Within r2SCAN meta-GGA, Hf2NbSb (P4/mmm) is found to have a density of states within about 0.4 eV of the Fermi level of 0.618 states/eV per atom. Within r2SCAN+SOC, La2InSi2 (P4/mbm) is found to have a density of states within about 0.4 eV of the Fermi level of 0.438 states/eV per atom. Within r2SCAN meta-GGA, a neutral Rh vacancy (site 2 of 2) in Ba2Rh (P-3m1) (36-atom cell) is found to have a density of states within about 0.4 eV of the Fermi level of 0.642 states/eV per atom. Within r2SCAN-L, As substituting for Si in Ti4AuSiN2 (P-6m2) (1 in 4) is found to have a density of states within about 0.4 eV of the Fermi level of 0.565 states/eV per atom.